{"formula": "gas-phase dissociative electron attachment e⁻ + BMe(NH2) → BMe + NH2⁻", "xc": "ωB97M-V//ωB97X-D3(BJ)", "remark": "not checked against measurements", "0 K thermochemical limit for the reaction [eV]": 3.82}
{"formula": "Mo(OH)* + H* → Mo* + H₂O* on the silicon-terminated (110) surface of Mo₅Si₃", "xc": "harmonic transition-state theory on rev-vdW-DF2", "remark": "this method missed its lab check on barriers; probably too high; only an estimate, as no saddle converged", "200 °C forward rate constant per site at unit coverages, log10(k/s⁻¹)": -6.9, "300 °C forward rate constant per site at unit coverages, log10(k/s⁻¹)": -3.3, "400 °C forward rate constant per site at unit coverages, log10(k/s⁻¹)": -0.7, "base-10 logarithm of the per-site reverse rate constant in s⁻¹ at 300 °C and unit coverages": 13.1}
{"formula": "gaseous RhF2(NH2)⁻", "case": "doublet, anion of: amidodifluororhodium", "xc": "ωB97X-D3(BJ)", "Hirshfeld charge q(Rh) [e]": 0.21, "Hirshfeld (stockholder) charge of each F atom [e]": -0.45, "stockholder (Hirshfeld) charge on the amido ligand [e]": -0.31, "Hirshfeld spin population on the Rh atom": 0.91, "Hirshfeld spin population on each F atom": 0.06, "Hirshfeld spin on NH2": -0.03}
{"formula": "(2×2)-O/Ru(0001) (0.25 ML, hcp hollow)", "case": "surface Ru atom (bonded to 9 Ru, and to S of the adsorbate; 1.2 Å below the adsorbate-free surface's top heavy atom) beside intact adsorbed PhSH, adsorbed at a surface density of 0.99 × 10¹⁴ per cm²", "xc": "r2SCAN ΔSCF on r2SCAN+rVV10 geometries", "remark": "its lab check passed, but had no case like this; at best metastable, as a reacted form is lower", "Ru 3d5/2 core-electron binding energy (CEBE) from EF on a scale anchored to one measured line [eV]": 279.63, "Ru 3d5/2 binding energy shift relative to the substrate peak [eV]": -0.36, "Ru 3d5/2 CLS in the initial-state approximation, relative to the substrate peak [eV]": -0.37, "Ru 3d5/2 XPS shift due to final-state effects, measured from the substrate's own peak [eV]": 0.01}
{"formula": "monoclinic ZrO₂", "sg": "#14", "case": "W_Zr, net magnetization 0 μB (q = +2), 1 μB (q = +1)", "xc": "DD-r2SCAN", "remark": "such values missed their lab check", "relaxation energy in charge state +2, from the equilibrium geometry of charge state +1 [eV]": 0.92, "SHR in charge state +2, from the geometry of charge state +1": 15, "ħΩ (charge +2, +2/+1 configuration coordinate) [meV]": 54, "relaxation energy in charge state +1, from the equilibrium geometry of charge state +2 [eV]": 0.96, "SHR in charge state +1, from the geometry of charge state +2": 16, "ħΩ (charge +1, +2/+1 configuration coordinate) [meV]": 53}
{"formula": "H interstitial in an amorphous Ga-Zn mixed oxide (Ga:Zn = 1:2 by moles of metal)", "case": "mean of 6 sites, metal coordination of the hydroxyl O: 1 Ga + 2 Zn", "xc": "HSE06 hybrid DFT", "remark": "a learned potential made the glass; not checked against measurements", "Ea,min (single proton hop to another O, q = +1) [eV]": 0.52}
{"formula": "Ga₂O₃", "sg": "#12", "case": "β-Ga2O3 structure, b < c < a, β = 104°, (100)[010] shear, other stress components relaxed", "xc": "r2SCAN meta-GGA", "d(Ga–O) of the most stretched bond at shear strain γ = 14% [Å]": 2.154}
{"formula": "a vacancy of O at the 180° domain wall on (100) in tetragonal BaTiO3", "case": "with a and b clamped to SrTiO3, charge +2, defect at (0.5, 0.5, 0) of the non-polar parent's cell, one defect per 65 Å² of wall", "xc": "PBEsol on r2SCAN+rVV10 geometries", "remark": "not checked against measurements; the defect partly reverses its neighbours; uncorrected for its images' field, which can attract the wall", "energy of attraction between the defect and the domain wall (negative if they repel) [eV]": 0.036, "abs(E_domain 1 − E_domain 2) of the defect [eV]": 0.001}
{"formula": "Si₂₇C₁₈O₄₅H₅₄ supercell representing low-k OSG (SiCOH) with 2 terminal methyls per 3 Si", "case": "reaction Si-O + H2O → Si-OH + H-O of one molecule with one Si-O bond, single site picked for low TS energy, d(Si–O) = 1.61 Å, attacked Si coordination 4 O, leaving O coordination 2 Si, ∠Si–O–Si = 133°, results at the TS", "xc": "r2SCAN+rVV10", "remark": "the glass is a bond-switching model", "Bader charge on the attacked Si atom [e]": 3.27, "Bader effective charge of the departing O atom [e]": -1.55, "Bader effective charge of the O atom originating from the molecule [e]": -1.37, "transferred-H Bader charge [e]": 0.67}
{"formula": "gas-phase dissociative ionization e⁻ + MgH(iPr) → MgH⁺ + iPr + 2 e⁻", "xc": "B2GP-PLYP-D3(BJ)//ωB97X-D3(BJ)", "remark": "not checked against measurements", "0 K thermochemical limit for the reaction [eV]": 9.09}
{"formula": "CH2C(NH2)NH2 adsorbed on Ni/Si-terminated NiSi(111)", "xc": "detailed balance with unit sticking on r2SCAN+rVV10//rev-vdW-DF2", "remark": "the same calculation in rev-vdW-DF2 missed its lab check on binding energies", "log10 of the desorption rate constant in s⁻¹ at 200 °C": -8.4, "log10 of the desorption rate constant in s⁻¹ at 300 °C": -3.7, "log10 of the desorption rate constant in s⁻¹ at 400 °C": -0.5}
{"formula": "amorphous In-Ga-Zn oxide (In:Ga:Zn = 4:2:3)", "case": "O atom (bonded to 1 Ga and 2 Zn at 1.90 to 1.94 Å), defect-free, quenched sample 6", "xc": "HSE06 on r2SCAN geometries", "remark": "such values missed their lab check; a learned potential made the glass", "oxygen-17 quadrupolar coupling C_Q [MHz]": 3.51}
{"formula": "clean GaAs(001)-c(4×4)β surface", "case": "reaction H2O(g) → OH* + H* (dissociative adsorption) at the two atoms of one dimer (bare As and bare As), dimer in the middle position of its block, in-plane cell area 1.28 nm²", "xc": "RPBE//r2SCAN+rVV10", "remark": "not checked against measurements", "adsorption energy prior to reaction, negative for binding [eV]": 0.02, "reaction energy relative to the separated reactants [eV]": 1.62}
{"formula": "aqueous conversion of [Cu(C2H3O2)(H2O)5]⁺ (octahedral, doublet, ligand bound by 1 carboxyl O) to [Cu(C2H3O2)(H2O)4]⁺ (square pyramidal, doublet, ligand bound by 1 carboxyl O)", "case": "balanced by liquid water; ligand, in any protonation state: acetate", "xc": "LC-ωPBE-D3(BJ)/SMD//B3LYP-D4 with no outer waters", "remark": "not checked against measurements", "standard Gibbs energy difference (products − reactants) at 25 °C [kJ mol⁻¹]": -5.4}
{"formula": "amorphous In-Ga oxide (In:Ga = 2:1)", "case": "O atom (bonded to 2 In and 2 Ga; 2.82 Å from the defect) at an O vacancy holding two H (charge 0; as two H on metals; the missing O was bonded to 3 In and 1 Ga; nearest metals Ga at 1.9 Å, In at 2.2 Å, In at 2.3 Å, In at 2.5 Å and In at 3.4 Å)", "xc": "r2SCAN meta-GGA", "remark": "such values missed their lab check; a learned potential made the glass", "oxygen-17 quadrupolar coupling C_Q [MHz]": -2.35, "electric field gradient asymmetry parameter": 0.19}
{"formula": "InP(100)-(2×2), ending in P dimers with one H each", "case": "etch step *In + *PH2 + HF(g) → *In-F + PH3(g) (HF turning PH2 into PH3; once the site has reacted with 1 HF), lateral cell area of 1.39 nm²", "xc": "r2SCAN+rVV10", "remark": "not checked against measurements; a better way to the gas may need less; the product is barely a minimum", "E_des(product) [eV]": 2.00}
{"formula": "Ni5 cluster adsorbed on monolayer MoSe₂", "case": "unreacted with the surface", "xc": "rev-vdW-DF2", "remark": "the same calculation in r2SCAN+rVV10 missed its lab check; rests on an intact structure that is metastable against reacting with the surface", "energy of the heaped or upright form less the flat-lying form [eV]": -0.27}
{"formula": "a-SiO₂ surface at a coverage of 4.1 OH/nm²", "case": "band of the antisymmetric Si-O stretch of O bonded to two Si (mixed with the Si-O stretch of OH bonded to Si; the lower in wavenumber of 2 such; one mode per cell) at the reacting site after the step O-H* + O-SiMe2(NMe2)* → (O)2SiMe2* + HNMe2 (earlier: SiMe2(NMe2)2 binds at O-H and loses NMe2 as HNMe2), lateral cell size 1.5 nm²", "xc": "DFT (PBEsol)", "remark": "not checked against measurements; one small patch, and a learned potential made the glass; the product may have lower forms; rough, from few k-points", "IR band intensity per simulation cell (sum over both field directions parallel to the surface) [km/mol]": 430}
{"formula": "La/Sb co-substituted anatase TiO₂ with 1 La and 1 Sb on the Ti sublattice per 8 f.u.", "case": "most stable configuration found, fully relaxed cell, P1 symmetry, ideal anatase axes with a ≤ b", "xc": "r2SCAN+rVV10", "remark": "not checked against measurements; includes local shifts around the defects", "average Ti polar off-centering along a [Å]": 0.036, "average b-axis polar displacement of titanium atoms [Å]": 0.001, "c component of the average Ti polar displacement [Å]": 0.047}
{"formula": "CH4 adsorbed on amorphous Al2O3 with 7.2 OH per nm²", "case": "coverage 0.90 per nm², intact", "xc": "HSE06-D3//r2SCAN+rVV10", "remark": "not checked against measurements; one small patch, and a learned potential made the glass; the surface is metastable, as it has a lower form", "E_ads (negative for stable adsorption) [eV]": -0.24}
{"formula": "polar orthorhombic (Pca21) ZrO2 with Sr on 3.12% of the cation sites and Mo on 3.12% of the cation sites", "case": "stress-free, one quasi-random Zr30SrMoO64 cell, single domain, axis 1 the long one and 3 along the polarization as counted from fluorite", "xc": "r2SCAN meta-GGA", "remark": "not checked against measurements", "piezoelectric coefficient d33 [pm/V]": -3.4, "piezoelectric coefficient d31 [pm/V]": -14.0, "piezoelectric coefficient d32 [pm/V]": -3.3, "piezoelectric coefficient d15 [pm/V]": -7.7, "piezoelectric coefficient d24 [pm/V]": 9.3, "d33,f with in-plane substrate clamping, along c [pm/V]": -6.82}
{"formula": "gaseous HfCl2(NH2)2", "case": "name: diamidodichlorohafnium", "xc": "ωB97M-V//ωB97X-D3(BJ)", "N 2p character of the vertically ionized orbital [%]": 80, "Cl 3p character of the vertically ionized orbital [%]": 12, "Hf 5d character of the vertically ionized orbital [%]": 6, "root-mean-square radius of the orbital emptied on vertical ionisation [Å]": 1.6}
{"formula": "Al₃Zr", "sg": "#139", "case": "Ni_Al, Al 4e site, D0_23 structure", "xc": "r2SCAN + defect scattering theory", "remark": "not checked against measurements", "direction-averaged residual resistivity per atomic percent in the dilute limit [μΩ cm per at.%]": 15.5, "specific residual resistivity along the a axis (dilute limit) [μΩ cm per at.%]": 9.98, "out-of-plane (c-axis) residual resistivity per at.%, dilute limit [μΩ cm per at.%]": 26.4}
{"formula": "W(110) + 0.9 Br nm⁻² (terrace)", "case": "etch step *W + *Br → WBr(g) (the W is an adatom, and takes Br from the terrace), lateral cell area of 1.13 nm²", "xc": "transition-state theory on RPBE//r2SCAN+rVV10", "remark": "not checked against measurements; a higher saddle may lie on the way; the products lie above the transition state", "log10(k/s⁻¹) for barrier crossing at 25 °C": 6.2, "log10(k/s⁻¹) for barrier crossing at 250 °C": 9.0, "log10(k/s⁻¹) for barrier crossing at 600 °C": 10.5}
{"formula": "wurtzite-type AlN with scandium substituted on 25% of the cation sites", "case": "film orientation (0001), biaxial strain +1%, one Al₃₆Sc₁₂N₄₈ SQS, switching path: uniform, via layered hexagonal", "xc": "DFT (PBEsol)", "remark": "not checked against measurements", "energy barrier for polarization reversal [meV per formula unit]": 175.9, "relative energy of the reversed state (initial state = 0, dopants not redistributed) [meV per formula unit]": 3.3}
{"formula": "breakdown of CHC already adsorbed on iridium (111) into CH* and adsorbed C", "xc": "RPBE//rev-vdW-DF2", "remark": "not checked against measurements", "reaction energy with each species adsorbed separately [eV]": -0.65}
{"formula": "Σ3 (110)/(114)[1-10] asymmetric tilt grain boundary in rock-salt TiC", "xc": "r2SCAN meta-GGA", "remark": "may depend on the cell's size", "minimum C–C separation [Å]": 1.38, "minimum C-Ti internuclear distance [Å]": 2.03, "minimum Ti–Ti separation [Å]": 2.92}
{"formula": "zinc-blende GeSi", "sg": "F-43m", "case": "P on Ge's site, ordered model, charge +1, no free-carrier scattering, 1e20 defects/cm³", "xc": "PBEsol (partly with r2SCAN force constants) + T-matrix and Boltzmann transport", "remark": "the same calculation in r2SCAN missed its lab check on dopants that give free carriers; the real, disordered material conducts heat much less well", "κph at 300 K for a 20 nm phonon-boundary scattering length [W/m-K]": 8.12, "κph at 300 K for a 100 nm phonon-boundary scattering length [W/m-K]": 18.7, "κph at 300 K for a 1000 nm phonon-boundary scattering length [W/m-K]": 41.6}
{"formula": "FE KNbO₃ (tetragonal, P4mm, (001) orientation) between the Rh-terminated faces of two RhAl(001) electrodes shorted together", "case": "single-domain NbO₂-terminated slab, 17 cation layers thick, CsCl-type RhAl constrained to the slab's in-plane lattice, abrupt contacts", "xc": "RPBE on r2SCAN+rVV10 geometries", "remark": "not checked against measurements; the electrode is strained by up to 5.6%; sensitive to the k-mesh; carriers spilled into the film in r2SCAN+rVV10, so barriers and fields reflect a pinned band edge, not the interface", "normal component of the electric field within the film (negative if directed against the polarisation) [MV/cm]": -1.1}
{"formula": "amorphous In-Ga-Zn-O (In:Ga:Zn = 1:3:2)", "case": "In atom (bonded to 5 O; 2.66 Å from the defect) at an O vacancy (charge +2; the missing O was bonded to 2 In, 1 Ga and 1 Zn; nearest metals Ga at 2.1 Å, In at 2.3 Å, Zn at 2.5 Å, In at 2.7 Å and Ga at 3.6 Å)", "xc": "r2SCAN meta-GGA", "remark": "such values missed their lab check, which had only other elements; a learned potential made the glass; includes a lasting rearrangement of the glass", "¹¹⁵In quadrupolar coupling constant C_Q [MHz]": 428, "electric field gradient asymmetry parameter": 0.77}
{"formula": "4H-SiC", "case": "Cᵢ-Hᵢ, polytype 4H, defect charge +1, C position with 4-fold Si coordination at 1.88-1.90 Å", "xc": "r2SCAN meta-GGA", "remark": "such values missed their lab check; the frozen core may make Si's shifts 10 to 20% too large", "average change in silicon 2p binding energy from its perfect-crystal value for 2 atoms 2.0 Å from the defect center (initial-state approximation) [eV]": 0.68, "defect-induced change in the 2p binding energy of one silicon atom 2.2 Å from the center of the defect (initial-state model, relative to the perfect crystal) [eV]": 0.33, "average change in silicon 2p binding energy from its perfect-crystal value for 3 atoms 2.7 Å from the defect center (initial-state approximation) [eV]": 0.45, "defect-induced change in the 2p binding energy of one silicon atom 3.3 Å from the center of the defect (initial-state model, relative to the perfect crystal) [eV]": 0.27}
{"formula": "trigonal Te", "sg": "#152", "case": "Pᵢ", "xc": "HSE06 hybrid DFT", "nearest-neighbour distance dNN of P (neighbour: Te), charge +1 [Å]": 2.44, "nearest-neighbour distance dNN of P (neighbour: Te), charge 0 [Å]": 2.41, "nearest-neighbour distance dNN of P (neighbour: Te), charge -1 [Å]": 2.42}